Relaxed structures from a DFT study of Zn at the coincidence interface of Mo(110) with O-terminated α-quartz SiO2(0001)

They can include metastable forms and reference structures, such as a clean host or a free molecule. Learned potentials proposed many of the starting structures, and made any amorphous part.

A slab (Mo101O72Si30Zn, net moment 3.5 μB), relaxed in r2SCAN with the first 35 atoms held:
204
Lattice="-5.4572 7.7176 0 -11.8239 -5.1451 0 0 0 35.64" pbc="T T F"
Si -12.531 -2.792 15.338
Si -7.523 -2.19 15.453
Si -14.877 1.474 15.468
Si -10.098 1.715 15.466
Si -5.642 1.717 15.479
Si -8.305 5.784 15.452
O -11.284 -2.181 16.149
O -13.486 1.748 16.289
O -7.02 1.66 16.337
O -9.639 5.588 16.342
O -8.462 -3.113 16.423
O -1.855 1.932 16.425
O -6.837 -1.115 16.478
O -10.925 0.724 16.47
O -9.459 2.805 16.505
O -16.039 1.476 16.639
O -4.506 1.902 16.625
O -7.241 6.363 16.605
Mo -7.851 2.904 17.947
Mo -13.236 3.101 17.922
Mo -7.103 0.399 17.982
Mo -1.542 0.508 18.017
Mo -12.432 0.595 17.952
Mo -11.426 -2.147 18.101
Mo -5.852 -2.061 18.081
Mo -5.995 5.548 18.121
Mo -8.857 -2.112 18.238
Mo -9.684 0.322 18.194
Mo -16.141 3.01 18.227
Mo -5.123 3.145 18.238
Mo -2.332 3.076 18.17
Mo -10.656 3.222 18.189
Mo -8.697 5.745 18.187
Mo -15.092 0.411 18.263
Mo -4.177 0.569 18.258
O -3.882 0.286 6.49
O -6.86 4.262 6.543
O -13.825 -0.549 6.609
O -9.392 -0.781 6.691
O -11.232 -4.003 6.813
O -12.016 2.922 6.923
O -3.333 3.765 7.004
O -8.002 1.275 7.317
O -9.921 -3.287 7.416
O -9.956 5.661 7.542
O -5.909 -2.203 7.771
Si -3.973 -0.497 7.882
Si -8.971 0.088 7.991
O -8.26 2.532 7.991
Si -6.903 3.517 7.964
Si -13.982 -1.158 8.093
Si -11.823 3.933 8.133
Si -10.669 -4.452 8.261
O -5.564 2.693 8.345
O -15.461 1.845 8.549
O -13.082 -2.357 8.649
O -2.562 -0.822 8.642
O -10.205 0.739 8.815
O -4.87 0.253 9.014
O -13.183 4.335 8.969
O -8.112 -0.749 9.073
O -10.795 3.301 9.225
O -7.204 4.452 9.262
O -14.233 -0.261 9.405
O -11.474 -4.099 9.622
Si -5.307 1.691 9.576
Si -7.911 5.781 9.809
Si -7.825 -2.08 9.921
Si -15.125 0.991 9.877
Si -10.45 1.89 9.912
Si -12.439 -2.867 10.034
O -9.356 5.407 10.408
O -6.641 1.543 10.454
O -4.193 2.334 10.564
O -4.632 5.592 10.606
O -6.486 -1.938 10.8
O -11.576 -1.733 10.808
O -11.697 1.451 10.846
O -14.293 1.871 10.945
O -9.184 2.038 10.906
O -9.027 -2.302 10.969
O -1.722 1.794 11.101
O -7.073 6.387 11.056
Si -5.056 -2.097 11.48
Si -7.753 1.779 11.565
Si -3.105 2.329 11.738
Si -5.654 6.102 11.741
Si -10.323 -1.904 11.811
Si -12.938 1.744 11.807
O -4.792 -0.74 12.314
O -16.899 2.285 12.414
O -2.978 3.819 12.37
O -7.728 0.449 12.498
O -7.441 3.042 12.53
O -10.474 4.389 12.547
O -12.763 3.137 12.631
O -10.126 -0.534 12.661
O -10.542 -3.06 12.906
O -13.062 0.55 12.896
O -3.478 1.389 12.996
O -5.821 5.047 12.954
Si -13.953 -0.615 13.542
Si -8.799 -0.183 13.512
Si -4.158 0.046 13.539
Si -11.52 3.65 13.52
Si -10.945 -4.451 13.56
Si -6.673 3.888 13.647
O -8.305 -1.534 14.227
O -13.037 -1.719 14.263
O -3.034 -0.809 14.324
O -10.912 2.357 14.258
O -15.162 2.643 14.402
O -5.639 2.991 14.503
O -12.146 -4.182 14.613
O -5.335 0.403 14.608
O -14.885 0.047 14.709
O -8.981 0.842 14.735
O -7.734 4.464 14.744
O -11.862 4.625 14.754
Mo -11.513 1.797 20.226
Mo -8.725 1.765 20.245
Mo -12.398 -3.367 20.339
Mo -9.655 -3.391 20.313
Mo -13.249 -0.811 20.317
Mo -10.594 -0.781 20.33
Mo -7.818 -0.83 20.332
Mo -5.133 -0.786 20.291
Mo -14.176 1.76 20.282
Mo -6.05 1.795 20.289
Mo -3.266 1.769 20.311
Mo -9.642 4.335 20.302
Mo -12.406 4.379 20.337
Mo -6.948 4.355 20.296
Mo -4.183 4.353 20.349
Mo -5.145 6.933 20.294
Mo -2.356 -0.797 20.371
Mo -8.757 -2.072 22.547
Mo -6.011 -2.096 22.538
Mo -15.112 0.493 22.542
Mo -12.377 0.493 22.547
Mo -9.67 0.499 22.515
Mo -6.934 0.484 22.54
Mo -5.113 3.049 22.549
Mo -13.284 3.058 22.535
Mo -10.553 3.053 22.524
Mo -7.842 3.057 22.535
Mo -8.757 5.636 22.541
Mo -11.469 -2.1 22.567
Mo -4.209 0.489 22.556
Mo -1.475 0.486 22.554
Mo -16.014 3.052 22.553
Mo -2.377 3.069 22.561
Mo -6.015 5.62 22.564
Mo -12.382 -3.37 24.77
Mo -9.648 -3.379 24.781
Mo -13.297 -0.799 24.767
Mo -10.56 -0.798 24.782
Mo -7.84 -0.796 24.762
Mo -5.106 -0.798 24.775
Mo -2.381 -0.797 24.786
Mo -14.206 1.772 24.782
Mo -11.472 1.769 24.765
Mo -8.75 1.773 24.767
Mo -6.022 1.78 24.768
Mo -3.292 1.773 24.781
Mo -12.384 4.342 24.758
Mo -9.654 4.346 24.772
Mo -4.193 4.343 24.792
Mo -6.933 4.352 24.766
Mo -5.104 6.921 24.776
Mo -11.473 -2.072 26.99
Mo -8.736 -2.096 27.017
Mo -6.017 -2.08 27.009
Mo -15.112 0.486 26.997
Mo -12.391 0.494 27.013
Mo -9.664 0.481 27.021
Mo -6.931 0.486 27.013
Mo -4.21 0.499 27.019
Mo -1.472 0.476 26.994
Mo -2.354 3.043 27.046
Mo -16.046 3.078 27.043
Mo -13.283 3.053 27.007
Mo -10.568 3.067 27.013
Mo -7.837 3.054 27.014
Mo -5.118 3.069 27.005
Mo -8.739 5.638 27.025
Mo -6.011 5.628 27.017
Mo -9.584 -3.373 29.118
Mo -10.609 -0.85 29.12
Mo -7.825 -0.787 29.13
Mo -5.124 -0.811 29.133
Mo -13.342 -0.732 29.124
Mo -2.338 -0.741 29.119
Mo -8.762 1.746 29.135
Mo -14.181 1.775 29.147
Mo -11.475 1.791 29.138
Mo -6.036 1.777 29.146
Mo -3.362 1.784 29.123
Mo -12.366 4.342 29.147
Mo -6.925 4.328 29.142
Mo -4.219 4.348 29.148
Mo -9.642 4.376 29.132
Mo -5.06 6.856 29.124
Zn -12.384 -3.369 29.304
